Simulation summary

Formula; Space group; Functional; Remark; E_f [eV per atom]
HfNiP; P63/mmc; GGA-PBEsol; -; -1.16
TaNb2Au6; R-3m; HSE06; -; -0.11
La4SnSe2S; I4/mmm; HSE06; -; -1.92
Sb2OSe2; C2/m; PBEsol+D3(BJ); doubtful: it includes the strain energy of another functional's geometry; -0.59
LaPtP; P63/mmc, no. 194; GGA-PBEsol; -; -1.42
LaMoO4; C2/c; GGA-PBEsol; -; -2.69
Mg6Ir2Au; P-3m1, no. 164; SCAN; -; -0.44
KMgZnBO3Cl2; R3, no. 146; r²SCAN; -; -2.32
MnFe3; Pm-3m, no. 221; PET-OMat-S (machine-learned potential); -; 0.06
Nb2S5; P21/m, no. 11; r²SCAN; doubtful: it includes the strain energy of another functional's geometry; -0.90
Sr2Au; Pnnm, no. 58; r²SCAN; -; -0.59
Pd2CuZn6; P-62m, no. 189; r²SCAN; -; -0.27
SnZnSe2; P63mc, no. 186; r2SCAN+rVV10; -; -0.54
Zr6AuGa; Pm-3, no. 200; BLYP; -; -0.32
TiW2; I4/mmm, no. 139; AM05; -; -0.05
BaIr2BAs; I4mm; GGA-PBEsol; -; -0.57
Al2Ga3P3Se3; Pm, no. 6; GGA-PBEsol; -; -0.56
Y2ScInN4; R3m, no. 160; r²SCAN; -; -1.52
Ta2NbIrNi2; I4mm; GGA-PBEsol; -; -0.29
ZrV2Al2; P4/mbm, no. 127; GGA-PBEsol; -; -0.12
V3PtN; Pmmm, no. 47; r²SCAN; -; -0.82
Cd4SSeTe2; P-42m, no. 111; PET-OMAD-S (machine-learned potential); -; -0.46
Cu2HgSnSe3Te; Cm, no. 8; PET-OMAD-S (machine-learned potential); -; -0.21
La2PSb; P4/mmm, no. 123; GGA-PBEsol; -; -1.32